First-principles data

According to r²SCAN+U, YCuO₂ [P6₃/mmc, hexagonal] has a ρ_calc of 4.99 g/cm^3 and a ΔE vs. competing phases of 16 meV per atom.
At the r²SCAN+rVV10 level, KPb4(AsO4)3 [P63] shows a ρ_calc of 6.64 g/cm^3, a ΔE vs. competing phases of -12 meV per atom and an energy of cohesion of 4.41 eV atom⁻¹.
According to r²SCAN+rVV10, Ta2Ni7Te [I4mm] has a ρ_calc of 10.97 g/cm^3, a ΔE vs. competing phases of 16 meV per atom, an energy of cohesion of 5.66 eV atom⁻¹ and a DOS(E_F) of 0.40 per eV per atom.
According to DFT (r2SCAN), BaGa8 [I4/mmm] has a ρ_calc of 5.91 g/cm^3, a ΔE vs. competing phases of 211 meV per atom, an energy of cohesion of 2.82 eV atom⁻¹ and a DOS(E_F) of 0.34 per eV per atom.
At the DFT (r2SCAN) level, GdH₉C₆O₉ [P2₁, monoclinic] shows a ρ_calc of 2.59 g/cm^3, a ΔE vs. competing phases of 136 meV per atom and an energy of cohesion of 4.95 eV atom⁻¹.
At the DFT (r2SCAN) level, Ca₃Ta₂O₈ [I4₁/a, tetragonal] shows a ρ_calc of 5.93 g/cm^3, a ΔE vs. competing phases of 25 meV per atom and an energy of cohesion of 6.76 eV atom⁻¹.
At the DFT (r2SCAN) level, Sc₂Fe₃Al [R3̄m, rhombohedral] shows a ρ_calc of 5.14 g/cm^3, a ΔE vs. competing phases of 14 meV per atom, an energy of cohesion of 4.53 eV atom⁻¹ and a DOS(E_F) of 0.61 per eV per atom.
According to DFT (r2SCAN), La₅Si₂IF [C2/c, monoclinic] has a ρ_calc of 5.74 g/cm^3, a ΔE vs. competing phases of 128 meV per atom, an energy of cohesion of 4.73 eV atom⁻¹ and a DOS(E_F) of 0.75 per eV per atom.
According to DFT (r2SCAN), Fe₂AlSi [Fm3̄m, cubic] has a ρ_calc of 6.48 g/cm^3, a ΔE vs. competing phases of 33 meV per atom, an energy of cohesion of 4.64 eV atom⁻¹ and a DOS(E_F) of 0.63 per eV per atom.
At the DFT (r2SCAN) level, TaRhGe [F4̄3m, cubic] shows a ρ_calc of 11.33 g/cm^3, a ΔE vs. competing phases of -99 meV per atom and an energy of cohesion of 6.35 eV atom⁻¹.
According to optB86b-vdW, AsSe₂ [C2, monoclinic] has a ρ_calc of 5.13 g/cm^3 and a ΔE vs. competing phases of 23 meV per atom.
According to DFT (r2SCAN), SrGeN2 [P21/c] has a ρ_calc of 5.14 g/cm^3, a ΔE vs. competing phases of 30 meV per atom and an energy of cohesion of 4.52 eV atom⁻¹.
At the DFT (r2SCAN) level, GdMgSn [I4/mmm, tetragonal] shows a ρ_calc of 6.38 g/cm^3, a ΔE vs. competing phases of -57 meV per atom, an energy of cohesion of 3.65 eV atom⁻¹ and a DOS(E_F) of 0.33 per eV per atom.
According to r²SCAN+rVV10, V₇Te₁₀ [C2/m, monoclinic] has a ρ_calc of 6.56 g/cm^3, a ΔE vs. competing phases of 22 meV per atom, an energy of cohesion of 4.07 eV atom⁻¹ and a DOS(E_F) of 0.45 per eV per atom.
According to r²SCAN+rVV10, CsDyTe4 [P4/nbm] has a ρ_calc of 6.06 g/cm^3 and a ΔE vs. competing phases of -12 meV per atom.
At the DFT (r2SCAN) level, Hf₄AuH₃ [P4̄m2, tetragonal] shows a ρ_calc of 13.43 g/cm^3, a ΔE vs. competing phases of 60 meV per atom, an energy of cohesion of 4.96 eV atom⁻¹ and a DOS(E_F) of 0.40 per eV per atom.
At the DFT (r2SCAN) level, BaHf₆Ta₂Sb₄S₂₄ [C2/m, monoclinic] shows a ρ_calc of 4.37 g/cm^3, a ΔE vs. competing phases of 30 meV per atom and an energy of cohesion of 4.99 eV atom⁻¹.
At the r²SCAN+U level, Co₆O₇(OH)₅ [P1, triclinic] shows a ρ_calc of 5.47 g/cm^3.
According to r²SCAN+rVV10, MgPt3 [Pm-3m] has a ρ_calc of 16.89 g/cm^3, a ΔE vs. competing phases of -45 meV per atom, an energy of cohesion of 5.65 eV atom⁻¹ and a DOS(E_F) of 0.91 per eV per atom.
According to DFT (r2SCAN), Hf₃Pd₂CuInSn₂ [P3m1, trigonal] has a ρ_calc of 10.43 g/cm^3, a ΔE vs. competing phases of 18 meV per atom and an energy of cohesion of 5.04 eV atom⁻¹.
According to DFT (r2SCAN), ScHfVAl₃ [R3m, rhombohedral] has a ρ_calc of 5.55 g/cm^3, a ΔE vs. competing phases of 16 meV per atom, an energy of cohesion of 4.77 eV atom⁻¹ and a DOS(E_F) of 0.49 per eV per atom.
At the DFT (r2SCAN) level, Pt5Cd3 [P4/mmm] shows a ρ_calc of 16.49 g/cm^3, a ΔE vs. competing phases of 16 meV per atom, an energy of cohesion of 4.26 eV atom⁻¹ and a DOS(E_F) of 0.64 per eV per atom.
At the r²SCAN+rVV10 level, Ge34Sb5 [P-1] shows a ρ_calc of 5.43 g/cm^3, a ΔE vs. competing phases of 63 meV per atom, an energy of cohesion of 3.84 eV atom⁻¹ and a DOS(E_F) of 0.12 per eV per atom.
According to DFT (r2SCAN), ScNiAs [Pnma, orthorhombic] has a ρ_calc of 6.54 g/cm^3, a ΔE vs. competing phases of -30 meV per atom, an energy of cohesion of 4.93 eV atom⁻¹ and a DOS(E_F) of 0.05 per eV per atom.